First-principles data

AlInCu2Se3S in P1, triclinic
functional: r²SCAN+rVV10
formation energy: -0.7 eV per atom

Ca3Ni2Ga9 in Immm
functional: r²SCAN
formation energy: -0.5 eV per atom

DyTlS2 in R-3m, rhombohedral
functional: r²SCAN+rVV10
formation energy: -1.7 eV per atom

KHf2N3 in Cmcm
functional: r²SCAN
formation energy: -1.5 eV per atom

Ga2AgHf in P4/mmm, tetragonal
functional: r²SCAN
formation energy: -0.3 eV per atom

V2NaO4 in Pnma, orthorhombic
functional: r²SCAN+U
formation energy: -2.4 eV per atom

Ba3Ru2O8 in C2/m
functional: r²SCAN
formation energy: -2.0 eV per atom

TiHf2C2 in C2/m, monoclinic
functional: r²SCAN
formation energy: -0.9 eV per atom

SnLa3 in Pm-3m, cubic
functional: r²SCAN
formation energy: -0.6 eV per atom

eta-Cu2Zr4O
functional: r²SCAN
formation energy: -1.0 eV per atom

WTaTi2B4 in Pmm2, orthorhombic
functional: r²SCAN
formation energy: -0.9 eV per atom

SrGe7P10 in P1
functional: GGA-PBEsol
formation energy: -0.1 eV per atom